Sr2NiCu3Si2 (space group P3m1), (11-20) surface, 8.1 Å film / HSE06 / density of states within about 0.2 eV of the Fermi level: 0.304 states/eV per atom